First-principles data

We ran PBE on ordered GaP₀.₅As₀.₅ [P4̄m2] (+0.5% biaxial strain in the (100) plane) and found that its electron effective mass m* is 0.05 mₑ. We ran r2SCAN on AlN₃ScY [P3m1] and found that its electron effective mass m* is 0.32 mₑ. When MgInAlO4 [R3m] is calculated with r2SCAN, the electron effective mass m* is 0.33 mₑ. When Al₃BN₆Sc₂ [Cm] is calculated with r2SCAN, the electron effective mass m* is 1.37 mₑ. We ran PBE on Fe₂O₆PbZr [R3] (remark: doubtful) and found that its electron effective mass m* is 6.99 mₑ. When ordered Sc₀.₂₅Al₀.₇₅N [P4̄3m] (on the lattice of GaAl3N4) is calculated with WC, the electron effective mass m* is 0.67 mₑ. We ran PBEsol on 2H-CuInO₂ (at 3 GPa) and found that its electron effective mass m* is 0.45 mₑ. Experiment gives unstrained CSi (α, P63mc) an electron mass of 0.6 m_e (averaged effective mass). When 2H-CSi [P6₃mc] (+2.4% biaxial strain in the (10-10) plane) is calculated with AM05, the electron effective mass m* is 0.36 mₑ. When ordered Mg₀.₅Cd₀.₅SnO₃ [R3] (-1% biaxial strain in the (0001) plane) is calculated with PBEsol+D3, the electron effective mass m* is 0.22 mₑ. When ordered AlAs₀.₂₅Sb₀.₇₅ [I4̄2m] (+2.4% biaxial strain in the (001) plane) is calculated with SCAN, the electron effective mass m* is 0.22 mₑ. When CrMg₂O₈S [Amm2] is calculated with PBE (remark: doubtful), the electron effective mass m* is 2.95 mₑ. When CGeLi₄O₆ [C2] (at 12 GPa) is calculated with PBEsol, the electron effective mass m* is 1.47 mₑ. When O₆PbSrTi₂ [Amm2] (-3% biaxial strain in the (001) plane) is calculated with PBE (remark: doubtful), the electron effective mass m* is 0.92 mₑ. Experimentally, unstrained CuI (F-43m) has an electron mass of 0.33 m_e. We ran LDA on γ-CuI [F4̄3m] (-1.5% biaxial strain in the (111) plane) and found that its electron effective mass m* is 0.13 mₑ. When a sheet of In6Se5S (+2% uniaxial strain along a shortest lattice vector, other dimensions held) is calculated with PBEsol, the electron effective mass m* is 0.18 mₑ. We ran PW91 on ordered Ta₀.₅Nb₀.₅VO₅ [Pm] (+3.38% shear strain between [010] and [100]) (remark: doubtful) and found that its electron effective mass m* is 1.48 mₑ.